First-principles data

SnCdAg2Se3S in Cm; GW (G0W0 from HSE06); calculated band gap 1.26 eV
PuAsOSe2 in Pccm; r2SCAN; energy above hull 38 meV/atom
CrGeOS in P1; r2SCAN; hole mass (at 15° from [10−1]) 0.71 m_e; hole mass (at 23° from [1−10]) 1.7 m_e; hole mass (at 18° from [111]) 8.9 m_e
Zn2GeSiN4 in P21; r2SCAN; refractive indices for light polarised (at θ = 64° from z and φ = 0° from x) 2.250; refractive indices for light polarised (at θ = 26° from z and φ = 180° from x) 2.263; refractive indices for light polarised (along b) 2.275
Ga3Co2Ca2 in C2/m; r2SCAN; universal anisotropy index 1.4
SrSb2 in P21/m; r2SCAN + SOC (remark: The undoped crystal's own electrons and holes change the coefficient by 10 μV/K or more up to 10¹⁹ per cm³ at 300 K, up to 10²⁰ at 600 K and up to 10²⁰ at 900 K, and the second set's often at heavier doping and lower temperature too. Those values, of which some even have their sign reversed, hang on the gap, and on giving electrons and holes the same relaxation time. r2SCAN usually makes a gap too narrow); undoped Seebeck coefficient (best conducting, 300 K) 41 μV/K
Rh4Ag3SrO12 in Im-3; HSE06; calculated band gap 0.20 eV
Sn4Pt3IrLa2 in P-4m2, iridium-193 Mössbauer spectra; r2SCAN; quadrupole splitting (Ir) -1.83 mm/s; field gradient Vzz (Ir) -11.9 ×10²¹ V/m²; field gradient's asymmetry (Ir) 0.00
In4GeS4 in Pa-3, hole-type charge carriers; r2SCAN + SOC; highest power factor over relaxation time (300 K) 8.9 ×10¹⁰ W/(m K² s); highest power factor over relaxation time (600 K) 15 ×10¹⁰ W/(m K² s); highest power factor over relaxation time (900 K) 17 ×10¹⁰ W/(m K² s)
Al3Au2IrZr2Hf in Amm2; r2SCAN; field gradient Vzz (Ir) -13.3 ×10²¹ V/m²; field gradient's asymmetry (Ir) 0.06; quadrupole coupling size (Ir) 263 MHz; highest NQR line (Ir) 132 MHz
Sc4Au3LaO12 in Im-3, hole-type charge carriers; HSE06 + SOC; Seebeck coefficient at 900 K (doping 1e+18 per cm³) 829 μV/K; Seebeck coefficient at 900 K (doping 1e+19 per cm³) 631 μV/K; Seebeck coefficient at 900 K (doping 1e+20 per cm³) 432 μV/K; Seebeck coefficient at 900 K (doping 1e+21 per cm³) 233 μV/K
Ga6IrNiBa2 in R-3m; r2SCAN; field gradient Vzz (Ir) 2.08 ×10²¹ V/m²; field gradient's asymmetry (Ir) 0.00; quadrupole coupling size (Ir) 41.1 MHz; highest NQR line (Ir) 20.5 MHz
SnAg2BaS4 in I222, with r2SCAN cell and atomic positions; G0W0 and the Wannier-Mott model, for the lowest exciton, which may be dark or indirect (remark: estimated for the indirect exciton, with the direct one at 2.33 eV, and with the binding by the Wannier–Mott model); calculated optical gap 1.64 eV; vs lab value: band gap = 1.77 eV (orthorhombic, single crystal)
Ir2AuGa2 in P4/mbm; r2SCAN; quadrupole coupling size (Au) 146 MHz; highest NQR line (Au) 73.1 MHz
diamond (carbon), substitutional As neighboring substitutional P; HSE06 (remark: As_C–P_C(0) is lower with its parts further apart); net spin moment (charge 0) 0 μB
AuCo2Hf in P4/mmm; r2SCAN + SOC; magnetic anisotropy constant -1.20 MJ/m³; magnetic anisotropy energy -0.21 meV per magnetic atom
In3Y2LaTe6 in C2/m, conduction electrons; r2SCAN + SOC (remark: The undoped crystal's own electrons and holes change the coefficient by 10 μV/K or more up to 10¹⁸ per cm³ at 300 K, up to 10²⁰ at 600 K and up to 10²⁰ at 900 K, and the second set's often at heavier doping and lower temperature too. Those values, of which some even have their sign reversed, hang on the gap, and on giving electrons and holes the same relaxation time. r2SCAN usually makes a gap too narrow. HSE06 gives these bands a gap of 0.28 eV); Seebeck coefficient at 900 K (doping 1e+19 per cm³) 5 μV/K
cubic CuBr (100)/tetragonal InGaAs2 (001) [zincblende (100)] heterojunction, coincidence cell 3; r2SCAN+rVV10 with HSE06 band edges (remark: not checked against measurements); valence offset (film less substrate) -0.12 eV
AlIr4MgSc2 in P4/mmm, iridium-193 Mössbauer spectra; r2SCAN; quadrupole splitting (Ir) -0.49 mm/s; field gradient Vzz (Ir) -2.94 ×10²¹ V/m²; field gradient's asymmetry (Ir) 0.76
Sn4CoLa2 in Amm2; r2SCAN; Curie Weiss temperature -67 K
AlFe4VSi2 in R-3m, hole-type charge carriers; HSE06 + SOC; highest power factor over relaxation time (300 K) 12 ×10¹⁰ W/(m K² s); highest power factor over relaxation time (600 K) 33 ×10¹⁰ W/(m K² s); highest power factor over relaxation time (900 K) 54 ×10¹⁰ W/(m K² s)
FeAsP in P21/c; GW (G0W0 from r2SCAN); calculated least direct gap 0.80 eV; quasiparticle weight at valence top 0.70; quasiparticle weight at conduction bottom 0.70; calculated band gap with spin-orbit coupling 0.62 eV; calculated least direct gap with spin-orbit coupling 0.80 eV
PdRhNi in I4mm; r2SCAN + SOC; orbital moments (spins along c, Rh) 0.063 μB; orbital moments (spins along c, Pd) 0.034 μB; orbital moments (spins along a, Rh) 0.073 μB; orbital moments (spins along a, Pd) 0.029 μB
Ir2NiYB in P4/mmm, iridium-193 Mössbauer spectra; r2SCAN; quadrupole splitting (Ir) -3.14 mm/s; field gradient Vzz (Ir) -18.9 ×10²¹ V/m²; field gradient's asymmetry (Ir) 0.70
InFe2Y in Pmma; r2SCAN + SOC; orbital moments (spins along c, Y) -0.009 μB; orbital moments (spins along c, In) 0.002 μB; orbital moments (spins along a, Y) -0.006 μB; orbital moments (spins along a, In) -0.003 μB
Ir4Si5 in P21/m; HSE06 + SOC; undoped Seebeck coefficient (300 K) -1 μV/K
IrAlLaO6 in P-31c; r2SCAN; calculated band gap 0.67 eV
PtAu2Zn7 in P3m1; r2SCAN; field gradient Vzz (Pt) 4.99 ×10²¹ V/m²; field gradient's asymmetry (Pt) 0.00
InxAl1−xN (x = 0.1875)–GaN heterointerface grown on ZnO(0001); HSE06 + SOC (remark: this method failed a lab check: barrier for holes); hole barrier from the first layer into the second -0.360 eV
a-B7Co81Sc12; r2SCAN (remark: a learned potential made the glass; the density missed its lab check); mean coordination by solid-angle shells 12.240; mean bond length by solid-angle shells 2.552 Å
PaY3Li4Se8 in R-3m; r2SCAN; mean Bader basin volume (Li) 4.1 Å³; mean Bader basin volume (Y) 15.2 Å³; mean Bader basin volume (Pa) 21.7 Å³; mean Bader basin volume (Se) 36.2 Å³
BaCaAl2 in C2/m; r2SCAN; volume 37.3 Å³/atom